DFT results

* ZnInGaO4 in R3m, Y on Zn's site, ordered model, charge +1, no free-carrier scattering, 1e20 defects/cm³: r²SCAN + T-matrix and Boltzmann transport (remark: this method missed its lab check on dopants that give free carriers; the defect's scattering is probably a little low; the real, disordered material conducts heat much less well) in-plane (⊥ c) lattice thermal conductivity at 300 K 22.0 W/(m·K), lattice contribution to the thermal conductivity in the c direction at 300 K 16.7 W/(m·K)
* the reaction Al(dmap)I2* → AlI2* + dmap* on Al-terminated θ-CuAl2(001), dmap: 1-dimethylamino-2-propoxide: rev-vdW-DF2 (remark: DFT didn't follow the whole path) Al–N distance in the transition state, breaking bond 2.81 Å, transition-state imaginary-mode wavenumber with immobile slab atoms, sign dropped 52 1/cm, total net Bader charge of the adsorbed species in the TS geometry -1.44 e, ΔZPE‡ (forward) -0.07 eV
* Rh(C2H4)2(acac)* → Rh(C2H4)2* + acac* on Rh(211), acac: acetylacetonate: harmonic transition-state theory on RPBE//rev-vdW-DF2 decadic logarithm of the forward rate coefficient in s⁻¹ at 200 °C 12.6, decadic logarithm of the forward rate coefficient in s⁻¹ at 300 °C 13.0, decadic logarithm of the forward rate coefficient in s⁻¹ at 400 °C 13.1, log10 of the reactive uptake coefficient per gas-surface collision at T = 300 °C -6.1
* decomposition of adsorbed BN(C(CH3)(NCH3))(CH3) to adsorbed Me-amd and an adsorbed boron atom on Ir(111), Me-amd: N,N'-dimethylacetamidinate: harmonic transition-state theory on optB88-vdW//rev-vdW-DF2 (remark: the same calculation in rev-vdW-DF2 missed its lab check on barriers) decadic logarithm of the forward rate coefficient in s⁻¹ at 200 °C -2.9, decadic logarithm of the forward rate coefficient in s⁻¹ at 300 °C -0.2, decadic logarithm of the forward rate coefficient in s⁻¹ at 400 °C 1.7, base-10 logarithm of the per-site reverse rate constant in s⁻¹ at 300 °C and unit coverages 7.4
* amorphous mixed oxide of indium, gallium and zinc in the atomic proportions 2:1:1, O atom (bonded to 1 In, 1 Ga and 1 Zn at 1.83 to 2.14 Å), defect-free quenched configuration #5: r²SCAN (remark: such values missed their lab check; a learned potential made the glass) ¹⁷O quadrupole coupling constant (C_Q) 6.47 MHz, quadrupolar asymmetry parameter ηQ 0.34
* beta-gallium oxide, complex of Li on the Ga site and N on the O site, ground-state configuration in each charge state: HSE (remark: the supercell may bias an open shell's anisotropy; not checked against measurements) ΔEf (q = +2, EF = E_VBM) at a hydrostatic volume change ΔV/V0 = -1.5% 69 meV, ΔEf (q = +2, EF = E_VBM) at a hydrostatic volume change ΔV/V0 = +1.5% -84 meV, change in defect formation energy at -2% biaxial strain in the (001) plane for charge state +2, with the Fermi level at the VBM 211 meV, change in defect formation energy at +2% biaxial strain in the (001) plane for charge state +2, with the Fermi level at the VBM -172 meV, ΔE^f (q = +2, EF = Ev, σ ∥ [100], ε = -1%) 56 meV, ΔE^f (q = +2, EF = Ev, σ ∥ [100], ε = +1%) -63 meV
* *CH3F → *CH3 + *F over W(110): rev-vdW-DF2 (remark: this method missed its lab check) transition-state energy relative to the adsorbed reactant 0.78 eV, apparent activation energy relative to the gas-phase reactant 0.44 eV
* fragmentation of adsorbed TiBr4 into adsorbed TiBr3 and one bromine adatom on the Si-terminated (111) face of C54 TiSi2 precovered with chlorine at an areal density of 10.3 atoms/nm², simulation cell of 1.36 nm² in the surface plane: rev-vdW-DF2 (remark: this method missed its lab check on clean surfaces' barriers; the layer has a lower arrangement that the search missed; the saddle has no imaginary mode on a rigid slab; the surface itself rearranges; counts from the reactant's rearranged layer; the top may be too high, as its layer is in a higher form than the reactant's; may include a further rebuilding of the surface) apparent activation energy relative to the gas-phase reactant 0.58 eV